Crystal & Symmetry & System & Functional & Electronic density of states near the Fermi level (within about 0.2 eV) [states/eV per atom] \\
\hline
TaPt & Pmma & (110) surface, slab thickness = 8.7 Å & DFT-PBEsol & 0.790 \\